* orthorhombic C₄TiW₃ [Amm2]: r²SCAN DOS near E_F (about ±0.2 eV) 0.554 states/eV per atom
* orthorhombic Al₄CuRu₃ [Pmmm]: r2SCAN+rVV10 DOS near E_F (about ±0.2 eV) 0.230 states/eV per atom
* orthorhombic CMoNTa [Pmn2₁]: revTPSS DOS near E_F (about ±0.2 eV) 0.383 states/eV per atom
* tetragonal CNV₂W₂ [I-4m2], lattice fixed to that of Ti₂W₂CN: HSE DOS near E_F (about ±0.2 eV) 0.518 states/eV per atom
* cubic AlGaRu₂ [Fm-3m]: r²SCAN DOS near E_F (about ±0.2 eV) 0.797 states/eV per atom, average Fermi velocity 5.230 10⁵ m/s, direction-averaged ω_p 7.269 eV, ρ × λ (directional average) 6.012 10⁻¹⁶ Ω m²
* hexagonal vanadium disulfide (VS₂) [P6₃mc]: DFT-LDA (remark: not the ground state; doubtful) DOS near E_F (about ±0.2 eV) 0.655 states/eV per atom
* cubic PtRuScZr [F-43m], +2% biaxial strain parallel to (001): r²SCAN DOS near E_F (about ±0.2 eV) 0.593 states/eV per atom, average Fermi velocity 5.129 10⁵ m/s, average in-plane stress (σ_xx + σ_yy)/2 (tensile > 0) 1.565 GPa
* tetragonal CaNRu [P4₂/mmc]: GGA-PBEsol DOS near E_F (about ±0.2 eV) 0.545 states/eV per atom, shear modulus (VRH average) 69.91 GPa, Young's modulus (Voigt–Reuss–Hill average) 177.6 GPa, C11 419.4 GPa, C12 76.77 GPa, C13 61.25 GPa